DFT results

| Compound | Space group | Case | Theory | Remark | Result |
|---|---|---|---|---|---|
| In-Ga-Zn oxide (amorphous, 2:3:1 metal atomic ratio) | - | Ga atom (with a share of the trapped electrons; neighbours O at 1.90, 1.97, 1.97 and 2.00 Å; nearest metal Ga at 2.91 Å; 1.83 Å from the defect) at an O vacancy (charge 0; the missing O was bonded to 1 In and 2 Ga; nearest metals In at 1.6 Å, Ga at 1.8 Å, Ga at 2.1 Å, In at 2.9 Å and In at 3.6 Å) | LAK ΔSCF on r²SCAN geometries | not checked against measurements; a learned potential made the glass | XPS chemical shift ΔEb of the Ga 2p level relative to its mean in the defect-free film -0.39 eV |
| In-Ga-Zn oxide (amorphous, 1:3:2 metal atomic ratio) | - | Ga atom (neighbours O at 1.82, 1.86 and 1.93 Å; H at 1.55 Å; nearest metal Ga at 3.20 Å; 1.55 Å from the defect) at an O vacancy with one H 3.9 Å away (charge -1; as H on metal; the missing O was bonded to 2 Ga and 1 Zn; the metals nearest to the vacant site are Zn at 1.2 Å, Ga at 1.8 Å, Ga at 2.2 Å, Zn at 3.1 Å and Zn at 3.6 Å) | LAK ΔSCF on r²SCAN geometries | not checked against measurements; a learned potential made the glass; metals trap two of the electrons, and in HSE06 such forms are almost never as stable as charge +1; includes a lasting rearrangement of the glass; without the cell's charged background, about 0.2 eV higher per unit of positive charge | XPS chemical shift ΔEb of the Ga 2p level relative to its mean in the defect-free film -0.39 eV |
| non-crystalline Ga-Zn oxide of metal composition Ga:Zn = 5:1 | - | Ga atom (neighbours O at 1.87, 1.95, 2.00 and 2.02 Å; H at 1.69 Å; nearest metal Ga at 2.99 Å; 1.69 Å from the defect) at an O vacancy holding two H (charge 0; as two H on metals; the missing O was bonded to 2 Ga and 1 Zn; nearest metals Ga at 1.7 Å, Ga at 1.9 Å, Zn at 2.0 Å, Ga at 3.0 Å and Ga at 3.2 Å) | r²SCAN ΔSCF | not checked against measurements; a learned potential made the glass | XPS chemical shift ΔEb of the Ga 2p level relative to its mean in the defect-free film -0.37 eV |
| HfO2-covered GaAs(110) | - | Ga atom (bonded to 1 O at 2.04 Å and 3 As at 2.42 to 2.49 Å; 2.4 Å from the defect's centre; 1.1 Å into the GaAs from the interface) at an As dangling bond (backed by three Ga) (charge -1; 0.7 Å into the GaAs from the interface) in a stack | r²SCAN ΔSCF on HSE06 geometries | atoms' shifts narrowly missed their lab check; one small model of the interface | Ga 2p XPS chemical shift relative to the average binding energy inside defect-free GaAs -0.16 eV |
| In-Ga-Zn oxide (amorphous, 5:1:6 metal atomic ratio) | - | Ga atom (with a share of the trapped electrons; neighbours O at 1.91, 1.92 and 2.02 Å; nearest metal Zn at 2.54 Å; 1.55 Å from the defect) at an O vacancy with one H 2.7 Å away (charge -1; as H on metal; the missing O was bonded to 1 In, 1 Ga and 1 Zn; the metals nearest to the vacant site are Ga at 1.6 Å, Zn at 1.7 Å, In at 2.3 Å, Zn at 3.2 Å and Zn at 3.7 Å) | HSE06 ΔSCF on r²SCAN geometries | not checked against measurements; a learned potential made the glass; it may ionize in a larger cell; metals trap two of the electrons, and in HSE06 such forms are almost never as stable as charge +1; without the cell's charged background, about 0.2 eV higher per unit of positive charge | XPS chemical shift ΔEb of the Ga 2p level relative to its mean in the defect-free film -0.58 eV |
| non-crystalline Ga-Zn oxide of metal composition Ga:Zn = 2:1 | - | Ga atom (neighbours O at 1.86, 1.88, 1.92, 2.01, 2.12 and 2.17 Å; nearest metal Ga at 2.93 Å; 3.55 Å from the defect) at interstitial H (charge +1; as a hydroxyl; nearest metals Ga at 2.4 Å, Ga at 2.5 Å, Zn at 2.5 Å, Ga at 2.6 Å and Ga at 3.4 Å) | r²SCAN ΔSCF | not checked against measurements; a learned potential made the glass; includes a lasting rearrangement of the glass; without the cell's charged background, about 0.2 eV higher per unit of positive charge | XPS chemical shift ΔEb of the Ga 2p level relative to its mean in the defect-free film -0.52 eV |
| amorphous InGaZnO4 of low density (5.53 g/cm³) | - | metal with a share of the trapped electrons at an O vacancy holding one H (charge -1; with two electrons trapped on metals) | r²SCAN ΔSCF | not checked against measurements; a learned potential made the glass; without the cell's charged background, about 0.2 eV higher per unit of positive charge; some sites may ionize in a larger cell; some sites include a lasting rearrangement of the glass; most sites are probably less stable than at charge +1 | Ga 2p core-level shift (CLS) averaged over 5 Ga sites and referenced to the mean Ga binding energy in the defect-free film -0.80 eV; Ga 2p XPS binding-energy shift from the element's average in the defect-free film (lowest of 5 sites occupied by Ga) -1.20 eV; maximum ΔEB(Ga 2p) over 5 Ga-occupied sites, referenced to the mean for Ga in the defect-free film -0.37 eV |
| In-Ga-Zn oxide (amorphous, 1:4:1 metal atomic ratio) | - | Ga atom (with a share of the trapped electrons; neighbours O at 1.91, 1.92 and 1.95 Å; nearest metal Zn at 2.41 Å; 1.73 Å from the defect) at an O vacancy holding one H (charge -1; as H on metal; the missing O was bonded to 2 Ga and 1 Zn; nearest metals Zn at 1.6 Å, Ga at 1.7 Å, Ga at 1.9 Å, Ga at 3.2 Å and Ga at 3.2 Å) | HSE06 ΔSCF on r²SCAN geometries | not checked against measurements; a learned potential made the glass; metals trap two of the electrons, and in HSE06 such forms are almost never as stable as charge +1; without the cell's charged background, about 0.2 eV higher per unit of positive charge | XPS chemical shift ΔEb of the Ga 2p level relative to its mean in the defect-free film -0.48 eV |
| amorphous In-Ga oxide (In:Ga = 1:2) | - | Ga atom (neighbours O at 1.87, 1.96, 1.97 and 2.00 Å; H at 1.70 Å; nearest metal Ga at 3.04 Å; 1.7 Å from the defect) at an O vacancy holding one H (charge -1; as H on metal; the missing O was bonded to 3 In and 1 Ga; nearest metals Ga at 1.8 Å, In at 2.2 Å, In at 2.4 Å, In at 2.7 Å and Ga at 2.8 Å) | HSE06 ΔSCF on r²SCAN geometries | not checked against measurements; a learned potential made the glass; metals trap two of the electrons, and in HSE06 such forms are almost never as stable as charge +1; includes a lasting rearrangement of the glass; without the cell's charged background, about 0.2 eV higher per unit of positive charge | XPS chemical shift ΔEb of the Ga 2p level relative to its mean in the defect-free film 0.34 eV |
| a-Ga2O3 | - | Ga atom (with a share of the trapped electrons; neighbours O at 1.85, 1.88 and 1.92 Å; nearest metal Ga at 2.42 Å; 2.95 Å from the defect) at interstitial H (charge -1; as a hydroxyl; nearest metals Ga at 2.4 Å, Ga at 2.5 Å, Ga at 2.8 Å, Ga at 3.0 Å and Ga at 3.0 Å) | HSE06 ΔSCF on r²SCAN geometries | not checked against measurements; a learned potential made the glass; metals trap two of the electrons; includes a lasting rearrangement of the glass; without the cell's charged background, about 0.2 eV higher per unit of positive charge | XPS chemical shift ΔEb of the Ga 2p level relative to its mean in the defect-free film -0.03 eV |
| amorphous Al2O3 on the (-201) surface of β-Ga2O3 | - | Ga atom (bonded to 5 O at 1.83 to 2.17 Å; 3.6 Å from the defect's centre; 0.2 Å into the β-Ga2O3 from the interface) at interstitial H (charge +1; 0.5 Å into the amorphous Al2O3 from the interface) in a stack | r²SCAN ΔSCF on HSE06 geometries | atoms' shifts narrowly missed their lab check; one small model of the interface; the glass has partly ordered | core-level Ga 2p binding-energy shift relative to the mean line inside the β-Ga2O3 without the defect 0.53 eV |
| Al2O3 on Al0.25Ga0.75N(0001) | - | Ga atom (bonded to 1 O at 1.84 Å and 3 N at 1.94 Å; bonded to the added O; 1.1 Å into the Al0.25Ga0.75N from the interface at the Ga face (0001) of Al0.25Ga0.75N) at a Ga dangling bond (backed by three N) with added OH (charge 0; 0.3 Å into the amorphous Al2O3 from the interface at the Ga face (0001) of Al0.25Ga0.75N) in a stack | HSE06 ΔSCF | atoms' shifts narrowly missed their lab check; one small model of the interface; the glass has partly ordered | Ga 2p core-level shift relative to the same atom in the defect-free structure 0.44 eV |
| Si3N4 on polar-face Al0.25Ga0.75N | - | Ga atom (bonded to 3 N at 2.01 to 2.03 Å; 1.8 Å from the defect's centre; 5.8 Å into the Al0.25Ga0.75N from the interface at the metal face (0001) of Al0.25Ga0.75N) at an N vacancy (charge 0; spin moment 1 μB; 5.8 Å into the Al0.25Ga0.75N from the interface at the N face (000-1) of Al0.25Ga0.75N) in a stack | HSE06 ΔSCF | atoms' shifts narrowly missed their lab check; one small model of the interface; the mean of any spin-split line | Ga 2p core-level shift relative to the same atom in the defect-free structure -0.76 eV |
| amorphous In-Ga oxide (In:Ga = 1:5) | - | Ga atom (with a share of the trapped electrons; neighbours O at 1.95, 2.04 and 2.15 Å; nearest metal Ga at 2.50 Å; 1.75 Å from the defect) at an O vacancy holding one H (charge -1; as H on metal; the missing O was bonded to 3 Ga; nearest metals Ga at 1.8 Å, Ga at 1.8 Å, Ga at 2.0 Å, Ga at 3.3 Å and Ga at 3.6 Å) | HSE06 ΔSCF on r²SCAN geometries | not checked against measurements; a learned potential made the glass; metals trap two of the electrons, and in HSE06 such forms are almost never as stable as charge +1; without the cell's charged background, about 0.2 eV higher per unit of positive charge | XPS chemical shift ΔEb of the Ga 2p level relative to its mean in the defect-free film -0.54 eV |
| amorphous SiO2 on amorphous InGaZnO4 | - | Ga atom (bonded to 4 O at 1.81 to 1.90 Å; 4.0 Å from the defect's centre; 3.0 Å into the amorphous InGaZnO4 from the interface) at an O vacancy with added H (charge +3; 3.0 Å into the amorphous InGaZnO4 from the interface) in a stack | PBEsol ΔSCF on HSE06 geometries | atoms' shifts narrowly missed their lab check; one small model of the interface; includes a wider rearrangement of the stack; an unsure alignment; atoms move off their sites; the passivant doesn't stay bonded at the defect | Ga 2p core-level shift relative to the same atom in the defect-free structure -0.03 eV; initial-state Ga 2p binding energy shift relative to the same atom in the defect-free structure 0.04 eV; final-state term of ΔEB(Ga 2p) relative to the same atom in the defect-free model -0.07 eV |
| amorphous Al2O3/amorphous InGaZnO4 heterostructure | - | Ga atom (bonded to 4 O at 1.80 to 1.89 Å; 1.2 Å from the defect's centre; 0.8 Å into the amorphous InGaZnO4 from the interface) at an O vacancy with added 2 H (charge +4; 1.9 Å into the amorphous InGaZnO4 from the interface) in a stack | HSE06 ΔSCF | atoms' shifts narrowly missed their lab check; one small model of the interface; includes a wider rearrangement of the stack; atoms move off their sites; the passivant doesn't stay bonded at the defect | Ga 2p CLS vs. mean BE inside defect-free a-InGaZnO4 1.84 eV |
| SiO2 on polar-face GaN | - | Ga atom (bonded to 1 O at 1.79 Å and 2 N at 1.84 to 1.85 Å; bonded to the added O; 0.9 Å into the GaN from the interface at the Ga face (0001) of GaN) at a Ga dangling bond (backed by three N) with added O (charge +1; 0.3 Å into the GaN from the interface at the Ga face (0001) of GaN) in a stack | r²SCAN ΔSCF on HSE06 geometries | atoms' shifts narrowly missed their lab check; one small model of the interface | Ga 2p core-level shift relative to the same atom in the defect-free structure 1.66 eV |
| amorphous Al2O3/amorphous In3GaZn2O8 heterostructure | - | Ga atom (bonded to 4 O at 1.81 to 1.91 Å; 3.0 Å from the defect's centre; 2.1 Å into the amorphous In3GaZn2O8 from the interface) at an O vacancy (charge +2; 0.6 Å into the amorphous In3GaZn2O8 from the interface) in a stack | HSE06 ΔSCF | atoms' shifts narrowly missed their lab check; one small model of the interface; includes a wider rearrangement of the stack; atoms move off their sites | Ga 2p CLS vs. mean BE inside defect-free a-In3GaZn2O8 0.48 eV |
| amorphous In-Ga oxide (In:Ga = 1:1) | - | Ga atom (with a share of the trapped electrons; neighbours O at 1.87, 2.08 and 2.11 Å; nearest metal In at 2.96 Å; 3.32 Å from the defect) at an O vacancy holding one H (charge -1; as H on metal; the missing O was bonded to 3 In and 1 Ga; nearest metals Ga at 1.9 Å, In at 2.4 Å, In at 2.6 Å, In at 2.7 Å and In at 3.1 Å) | r²SCAN ΔSCF | not checked against measurements; a learned potential made the glass; it may ionize in a larger cell; metals trap two of the electrons, and in HSE06 such forms are almost never as stable as charge +1; includes a lasting rearrangement of the glass; without the cell's charged background, about 0.2 eV higher per unit of positive charge | XPS chemical shift ΔEb of the Ga 2p level relative to its mean in the defect-free film -0.75 eV |
| monoclinic zirconia | No. 14 | gallium-on-zirconium substitution complexed with a fluorine-on-oxygen substitution (GaZr–FO), charge 0, on the O site with 3 Zr at 2.05 to 2.16 Å, atom: Ga with 5 O at 1.91 to 2.06 Å and 1 F at 2.32 Å, part of the defect | PBEsol ΔSCF on r²SCAN geometries | such values missed their lab check, which had only other elements | Ga 2p XPS chemical shift vs. Ga on the Zr site (q = -1) 0.37 eV |
| amorphous In-Ga oxide (In:Ga = 2:1) | - | Ga atom (with a share of the trapped electrons; neighbours O at 1.88, 1.94 and 1.95 Å; nearest metal In at 2.73 Å; 1.62 Å from the defect) at an O vacancy holding one H (charge -1; as H on metal; the missing O was bonded to 2 In and 1 Ga; nearest metals Ga at 1.6 Å, In at 1.9 Å, In at 2.4 Å, In at 3.1 Å and Ga at 3.1 Å) | r²SCAN ΔSCF | not checked against measurements; a learned potential made the glass; metals trap two of the electrons, and in HSE06 such forms are almost never as stable as charge +1; without the cell's charged background, about 0.2 eV higher per unit of positive charge | XPS chemical shift ΔEb of the Ga 2p level relative to its mean in the defect-free film -0.51 eV |
| Al2SiO5-covered GaN(0001) | - | Ga atom (bonded to 1 F at 1.84 Å and 3 N at 1.92 to 1.94 Å; bonded to the added F; 1.0 Å into the GaN from the interface at the Ga face (0001) of GaN) at a Ga dangling bond (backed by three N) with added F (charge 0; 0.2 Å into the GaN from the interface at the Ga face (0001) of GaN) in a stack | PBEsol ΔSCF on HSE06 geometries | atoms' shifts narrowly missed their lab check; one small model of the interface | Ga 2p core-level shift relative to the same atom in the defect-free structure 0.69 eV; initial-state Ga 2p binding energy shift relative to the same atom in the defect-free structure 0.35 eV; final-state term of ΔEB(Ga 2p) relative to the same atom in the defect-free model 0.34 eV |
| GaN (gallium nitride) | - | vacancy on the nitrogen sublattice complexed with a calcium-on-gallium substitution (VN–CaGa), charge 0, atom: Ga with 3 N at 1.92 to 1.96 Å, 1.9 Å from the defect | HSE06 ΔSCF on r²SCAN geometries | such values missed their lab check, which had only other elements | ΔBE(Ga 2p) vs. defect-free bulk 0.27 eV |
| non-crystalline Ga-Zn oxide of metal composition Ga:Zn = 1:1 | - | Ga atom (neighbours O at 1.85, 1.87 and 1.91 Å; H at 1.55 Å; nearest metal Ga at 3.09 Å; 1.55 Å from the defect) at interstitial H (charge -1; as H on metal; nearest metals Ga at 1.6 Å, Ga at 2.5 Å, Zn at 2.7 Å, Ga at 2.8 Å and Zn at 3.0 Å) | LAK ΔSCF on r²SCAN geometries | not checked against measurements; a learned potential made the glass; usually not the lowest form at this charge; includes a lasting rearrangement of the glass; without the cell's charged background, about 0.2 eV higher per unit of positive charge | XPS chemical shift ΔEb of the Ga 2p level relative to its mean in the defect-free film -0.18 eV |